{"formula": "tetragonal Cs2CuFeBr6", "sg": "I4/mmm, tetragonal", "xc": "HSE", "band gap by HSE06 [eV]": 1.38}